First-principles data

Crystal	System	Functional	Remark	Result
TaHI4(a) + H(a) → TaI4(a) + H2(a) on Al3Ta(110) (Al-terminated)	-	harmonic transition-state theory on r²SCAN+rVV10//rev-vdW-DF2	the same calculation in rev-vdW-DF2 missed its lab check on barriers	log10 of the forward rate constant in s⁻¹ at 200 °C, per site at unit coverages 0.0; log10 of the forward rate constant in s⁻¹ at 300 °C, per site at unit coverages 2.3; log10 of the forward rate constant in s⁻¹ at 400 °C, per site at unit coverages 3.9; log₁₀(k_−1/s⁻¹), reverse step, per site with θ = 1 for each reacting adsorbate, T = 300 °C -0.4
reaction Mo(N(CH3)2)4* → Mo(CH3NCH2)(N(CH3)2)3* + H* on Mo(111)	-	harmonic transition-state theory on r²SCAN+rVV10//rev-vdW-DF2	the same calculation in rev-vdW-DF2 missed its lab check on barriers	log₁₀ of the forward rate constant k_f (s⁻¹) at 200 °C 11.1; log₁₀ of the forward rate constant k_f (s⁻¹) at 300 °C 11.4; log₁₀ of the forward rate constant k_f (s⁻¹) at 400 °C 11.5; log₁₀(k_−1/s⁻¹), reverse step, per site with θ = 1 for each reacting adsorbate, T = 300 °C 0.1; reactive sticking coefficient at 300 °C (log10) 0.0
CH3C(O)NCH2* dissociation to CH3C(O)NCH* + H* at the (111) surface of rhodium	-	harmonic transition-state theory on optB88-vdW//rev-vdW-DF2	the same calculation in rev-vdW-DF2 missed its lab check on barriers	log₁₀ of the forward rate constant k_f (s⁻¹) at 200 °C 5.7; log₁₀ of the forward rate constant k_f (s⁻¹) at 300 °C 7.1; log₁₀ of the forward rate constant k_f (s⁻¹) at 400 °C 8.0; log₁₀(k_−1/s⁻¹), reverse step, per site with θ = 1 for each reacting adsorbate, T = 300 °C 7.5; reactive sticking coefficient at 300 °C (log10) 0.0
reaction Ru(PhEt)(chd)* → Ru(cyclo[CH2CHCHCHCHCH])(PhEt)* + H* on Ru(0001) precovered with 3.8 NH per nm²	1.59 nm² cell, PhEt: ethylbenzene, chd: 1,3-cyclohexadiene	harmonic transition-state theory on optB88-vdW//rev-vdW-DF2	the same calculation in rev-vdW-DF2 missed its lab check on clean surfaces' barriers; may be too fast, as any rise to the separated fragments isn't counted	log₁₀ of the forward rate constant k_f (s⁻¹) at 200 °C 4.2; log₁₀ of the forward rate constant k_f (s⁻¹) at 300 °C 5.8; log₁₀ of the forward rate constant k_f (s⁻¹) at 400 °C 6.9